Simulation summary

formula; system; theory; remark; bond length d(O-Si) [Å]; interatomic distance of the O-N bond (substrate to adsorbate) [Å]
α-cristobalite SiO2(101) with 4.9 Q³ silanols/nm²; "surface O atom (bonded to Si, and to N of the adsorbate; 0.1 Å above the adsorbate-free surface's top heavy atom) beside reacted atomic N (turned into NH (with H from the slab, on O)), surface coverage 0.61 nm⁻²"; r2SCAN+rVV10; other products may be lower; 1.67; 1.36